Calculated properties

[r2SCAN] a-InZnO (In:Zn = 5:1), In atom (bonded to 6 O; 2.69 Å from the defect) at interstitial H (charge +1; as a hydroxyl; nearest metals In at 2.7 Å, Zn at 2.7 Å, In at 2.8 Å, In at 2.9 Å and In at 3.2 Å) (remark: such values missed their lab check, which had only other elements; a learned potential made the glass; includes a lasting rearrangement of the glass): ¹¹⁵In NMR quadrupolar coupling parameter C_Q = -176 MHz, asymmetry ηQ of the quadrupole coupling tensor = 0.77
[LAK on r2SCAN geometries] a-InZnO (In:Zn = 2:1), In atom (bonded to 6 O; 3.80 Å from the defect) at an O vacancy (charge +2; the missing O was bonded to 3 In; nearest metals In at 2.1 Å, In at 2.5 Å, In at 2.8 Å, Zn at 3.0 Å and Zn at 3.3 Å) (remark: such values missed their lab check, which had only other elements; a learned potential made the glass; includes a lasting rearrangement of the glass; the sign means little, as η is near 1): ¹¹⁵In NMR quadrupolar coupling parameter C_Q = -173 MHz
[HSE06 on r2SCAN geometries] a-InGaO (In:Ga = 1:2), In atom (bonded to 5 O at 2.03 to 2.31 Å), pristine, quenched model 8 (remark: such values missed their lab check, which had only other elements; a learned potential made the glass; the sign means little, as η is near 1): ¹¹⁵In NMR quadrupolar coupling parameter C_Q = -194 MHz
[HSE06 on r2SCAN geometries] a-In–Ga–Zn–O with cation ratio In:Ga:Zn = 2:1:3, In atom (bonded to 6 O; 2.81 Å from the defect) at interstitial H (charge -1; as a hydroxyl; nearest metals Zn at 2.3 Å, Zn at 2.4 Å, Zn at 2.5 Å, Zn at 2.6 Å and In at 2.8 Å) (remark: such values missed their lab check, which had only other elements; a learned potential made the glass; metals trap two of the electrons, and in HSE06 such forms are almost never as stable as charge +1; includes a lasting rearrangement of the glass; the sign means little, as η is near 1): ¹¹⁵In NMR quadrupolar coupling parameter C_Q = -149 MHz
[r2SCAN] a-In–Ga–Zn–O with cation ratio In:Ga:Zn = 4:1:1, In atom (bonded to 6 O at 2.14 to 2.25 Å), pristine, quenched model 5 (remark: such values missed their lab check, which had only other elements; a learned potential made the glass): ¹¹⁵In NMR quadrupolar coupling parameter C_Q = 153 MHz, asymmetry ηQ of the quadrupole coupling tensor = 0.45
[LAK on r2SCAN geometries] a-In–Ga–Zn–O with cation ratio In:Ga:Zn = 2:3:1, In atom (bonded to 5 O; 3.33 Å from the defect) at an O vacancy (charge 0; the missing O was bonded to 1 In and 2 Ga; nearest metals In at 1.3 Å, Ga at 1.8 Å, Ga at 2.4 Å, In at 3.3 Å and Zn at 3.5 Å) (remark: such values missed their lab check, which had only other elements; a learned potential made the glass; the sign means little, as η is near 1): ¹¹⁵In NMR quadrupolar coupling parameter C_Q = 187 MHz
[r2SCAN] amorphous In-Ga oxide (In:Ga = 1:1), In atom (bonded to 6 O at 2.03 to 2.60 Å), defect-free, quenched sample 5 (remark: such values missed their lab check, which had only other elements; a learned potential made the glass): ¹¹⁵In NMR quadrupolar coupling parameter C_Q = 274 MHz, asymmetry ηQ of the quadrupole coupling tensor = 0.79
[r2SCAN] amorphous In-Ga-Zn oxide (In:Ga:Zn = 3:1:1), In atom (bonded to 6 O at 2.13 to 2.26 Å), defect-free, quenched sample 6 (remark: such values missed their lab check, which had only other elements; a learned potential made the glass): ¹¹⁵In NMR quadrupolar coupling parameter C_Q = 130 MHz, asymmetry ηQ of the quadrupole coupling tensor = 0.46
[HSE06 on r2SCAN geometries] a-InGaO (In:Ga = 2:1), In atom (bonded to 6 O; 3.39 Å from the defect) at an O vacancy (charge +2; the missing O was bonded to 2 In and 1 Ga; nearest metals Ga at 2.0 Å, In at 2.0 Å, In at 2.5 Å, In at 3.4 Å and In at 3.4 Å) (remark: such values missed their lab check, which had only other elements; a learned potential made the glass): ¹¹⁵In NMR quadrupolar coupling parameter C_Q = 92 MHz
[HSE06 on r2SCAN geometries] non-crystalline In2O3, In atom (bonded to 6 O at 2.13 to 2.25 Å), pristine, quenched model 6 (remark: such values missed their lab check, which had only other elements; a learned potential made the glass): ¹¹⁵In NMR quadrupolar coupling parameter C_Q = -164 MHz
[LAK on r2SCAN geometries] a-InGaO (In:Ga = 3:1), In atom (bonded to 5 O; to 6 O without the defect; 2.57 Å from the defect) at an O vacancy (charge 0; the missing O was bonded to 3 In and 1 Ga; nearest metals In at 1.5 Å, In at 2.4 Å, Ga at 2.5 Å, In at 2.6 Å and In at 2.8 Å) (remark: such values missed their lab check, which had only other elements; a learned potential made the glass; it may ionize in a larger cell; includes a lasting rearrangement of the glass): ¹¹⁵In NMR quadrupolar coupling parameter C_Q = 213 MHz
[HSE06 on r2SCAN geometries] a-In–Ga–Zn–O with cation ratio In:Ga:Zn = 10:1:1, In atom (neighbours O at 2.09, 2.15, 2.16 and 2.21 Å; H at 1.74 Å; nearest metal Zn at 3.12 Å; 1.74 Å from the defect) at an O vacancy holding one H (charge -1; as H on metal; the missing O was bonded to 4 In; nearest metals In at 2.0 Å, In at 2.0 Å, In at 2.5 Å, In at 2.5 Å and Zn at 3.4 Å) (remark: such values missed their lab check, which had only other elements; a learned potential made the glass; it may ionize in a larger cell; metals trap two of the electrons, and in HSE06 such forms are almost never as stable as charge +1): ¹¹⁵In NMR quadrupolar coupling parameter C_Q = -401 MHz, asymmetry ηQ of the quadrupole coupling tensor = 0.51